Calculated properties

crystal; symmetry; method; result
YAgTe2; P-421m; a fit to the RPA's screening (on r²SCAN's bands); inverse range of the dielectric screening 1.23 Å⁻¹
Zn2SnSiSb4; I-4; DFT-r2SCAN; formation energy per atom -0.1 eV per atom
ZrSe5; Cmcm; HSE06 with spin-orbit coupling; "Eg (HSE06+SOC) 0.13 eV; topological bandgap Eg,topo (HSE06) 0.00 eV"
TmRuPO; P4/nmm; time-dependent r²SCAN; TDDFT principal electron energy-loss peak position 21.0 eV
RaF2; Fm-3m; Boltzmann equation in r²SCAN; "off-diagonal fraction κOD/κL at room temperature (BTE, r2SCAN) 1.06 %; max-to-min anisotropy ratio of the phonon thermal conductivity at room temperature from r²SCAN BTE calculations 1.00; lowest principal lattice thermal conductivity at room temperature from the phonon Boltzmann equation with r2SCAN force constants 8.64 W/m·K; mean relative phonon linewidth at room temperature (BTE, r2SCAN) 2.44 %; r2SCAN direction-averaged lattice thermal conductivity κL at room temperature 8.6 W/m·K"
V3MoO6 (vanadium molybdenum oxide); R3; DFT-r2SCAN; magnetic moment 0.0 μ_B/atom
RbYTe2 (rubidium yttrium telluride); P6_3/mmc; DFT-HSE06; calculated direct band gap 2.92 eV
Zn4O3S; I-42m; PBEsol, with HSE06's band energies; "n-type weighted mobility μn(md*/m0)^(3/2) 47 cm²/Vs; electron mobility μe in the [001] direction 490 cm²/Vs"